Calculated properties

ZnO (P63mc) with P on 6.25% of the Zn sites (2.6×10²¹ cm⁻³), periodic array of neutral dopants, at the undoped r2SCAN lattice, site symmetry m, no spin-orbit coupling | HSE06 on r2SCAN geometries (remark: not checked against measurements; the valence band edge is ill-defined) | calculated average in-gap impurity band energy relative to the VBM: 0.34 eV | calculated bottom of the impurity band in the band gap, measured from the valence band maximum: 0.09 eV | calculated upper limit of the impurity-induced band of gap states above the valence band maximum (VBM): 0.44 eV | fractional occupancy f of the in-gap impurity band: 100 % | dopant (P) contribution to the in-gap defect band: 29 % | proportion of the impurity-induced gap states on the phosphorus atom's nearest neighbours: 47 %